DFT results

| Crystal | Space group | Functional | Result |
|---|---|---|---|
| C13H14O3S | P-1, No. 2 | r2SCAN+rVV10 | Bader partial charge averaged over C sites 0.18 e; Bader partial charge averaged over H sites 0.09 e; Bader partial charge averaged over O sites -1.21 e; Bader partial charge averaged over S sites 0.08 e |
| Fe4NiRh5 | P4/mmm, No. 123 | r2SCAN meta-GGA | Bader partial charge averaged over Fe sites 0.69 e; Bader partial charge averaged over Ni sites 0.19 e; Bader partial charge averaged over Rh sites -0.59 e |
| RbCe2Cl6 | C2/c, No. 15 | r2SCAN+U | Bader partial charge averaged over Rb sites 0.89 e; Bader partial charge averaged over Ce sites 1.88 e; Bader partial charge averaged over Cl sites -0.78 e |
| La3SeS3 | R-3, No. 148 | r2SCAN+rVV10 | Bader partial charge averaged over La sites 1.79 e; Bader partial charge averaged over Se sites -1.27 e; Bader partial charge averaged over S sites -1.36 e |
| C12H11NO2S2 | P-1, No. 2 | r2SCAN+rVV10 | Bader partial charge averaged over C sites 0.16 e; Bader partial charge averaged over H sites 0.07 e; Bader partial charge averaged over O sites -1.13 e; Bader partial charge averaged over N sites -1.32 e; Bader partial charge averaged over S sites 0.49 e |
| DyNiGa4 | Cmcm, No. 63 | r2SCAN meta-GGA | Bader partial charge averaged over Dy sites 1.51 e; Bader partial charge averaged over Ni sites -0.75 e; Bader partial charge averaged over Ga sites -0.19 e |
| C11H14O2S | P21 | r2SCAN+rVV10 | Bader partial charge averaged over C sites 0.04 e; Bader partial charge averaged over H sites 0.05 e; Bader partial charge averaged over O sites -1.22 e; Bader partial charge averaged over S sites 1.25 e |
| FeInZrS3 | Cmcm, No. 63 | r2SCAN meta-GGA | Bader partial charge averaged over Fe sites 0.79 e; Bader partial charge averaged over In sites 0.77 e; Bader partial charge averaged over Zr sites 1.99 e; Bader partial charge averaged over S sites -1.18 e |